Task: estimate the DFT-LDA result for MgCd3O4 [Cmmm] (P2/m order) (remark: doubtful: it includes the strain energy of another functional's geometry).
Answer: energy per atom referenced to the Cmmm atomic arrangement 0.013 meV per atom

Task: estimate the DFT-LDA result for ordered ScTe0.75Se0.25 [Cmmm, orthorhombic] (ordered Imma structure with 42% unlike-atom pairs) (remark: doubtful: it includes the strain energy of another functional's geometry).
Answer: energy per atom referenced to the Cmmm atomic arrangement 0.027 meV per atom